Computed values

Formula & Functional & Remark & DH_298 (bond dissociation enthalpy) [kJ/mol] & Free energy change ΔG for the reaction at 298 K, 1 bar [kJ/mol] & Free energy change ΔG for the reaction at 500 K, 1 bar [kJ/mol] & Free energy change ΔG for the reaction at 700 K, 1 bar [kJ/mol] \\
\hline
gas-phase reaction WCp2H2 → WCp2H + H & ωB97M-V//PBE0-D3(BJ) & not checked against measurements & 304.9 & 267 & 242 & 216 \\